Computed values

| Crystal | Space group | System | Functional | Δn(1550 nm) | Shortest phase-matched second-harmonic wavelength [nm] |
|---|---|---|---|---|---|
| rhombohedral Tl$_{8}$B$_{2}$Se$_{6}$BrCl | R3m, no. 160 | wavelength: 1550 | crystal optics for second-harmonic generation (r²SCAN's bands, shifted to HSE06's gap) | 0.046 | 1206 |